DFT results

Crystal; Space group; System; Theory; Remark; Result
Si; -; pair made of a H interstitial and an O interstitial, charge 0, spin 1/2, about Cs symmetry, nucleus: Si with 1 O at 1.65 Å and 3 Si at 2.33 to 2.35 Å, 4.47 Å from the atom with the most spin; DD-PBE0 on HSE06 geometries; "this charge is never the stable one; probably depends on the cell's size"; local spin population from Voronoi analysis 0.010 electrons
3C-SiC; F-43m; N on C's site next to a vacancy of C, 3C polytype, charge 0, spin 1/2, about Cs symmetry, nucleus: Si with 4 C at 1.88 to 1.89 Å, 3.06 Å from the atom with the most spin, mean of 2 alike; DFT-HSE06; -; "local spin population from Voronoi analysis 0.014 electrons; spin-up minus spin-down s occupation in the atom's PAW sphere 0.002 electrons; p contribution to the site's PAW-sphere spin magnetisation 0.006 electrons; d contribution to the site's PAW-sphere spin magnetisation 0.003 electrons"
beta-Si3N4; -; pair made of a Si antisite on the N site and a H interstitial, charge -1, spin 1/2, on the N site with 3 Si at a mean 1.74 Å, about C1 symmetry, nucleus: Si with 4 N at 1.70 to 1.74 Å, 4.05 Å from the atom with the most spin; r2SCAN on HSE06 geometries; this charge is never the stable one; local spin population from Voronoi analysis 0.006 electrons
alpha-quartz SiO2; -; pair made of Si-site C and Si-site Sn, charge +1, spin 1/2, about C1 symmetry, nucleus: Sn with 4 O at 1.88 to 1.99 Å, part of the defect, 3.41 Å from the atom with the most spin; DD-PBE0 on HSE06 geometries; -; local spin population from Voronoi analysis 0.000 electrons
monoclinic HfO2; P21/c; As on Hf's site, charge 0, spin 1/2, about C1 symmetry, nucleus: Hf with 7 O at 2.03 to 2.24 Å, 3.69 Å from the atom with the most spin; DFT-HSE06; this charge is never the stable one; "local spin population from Voronoi analysis 0.007 electrons; p contribution to the site's PAW-sphere spin magnetisation 0.001 electrons; d contribution to the site's PAW-sphere spin magnetisation 0.007 electrons"
zincblende SiGe; -; Fe interstitial, an ordered alloy, charge 0, spin 1, about Td symmetry, nucleus: Si with 4 Ge at 2.40 Å, 9.9 Å from the atom with the most spin, mean of 12 alike; r2SCAN on HSE06 geometries; -; local spin population from Voronoi analysis 0.000 electrons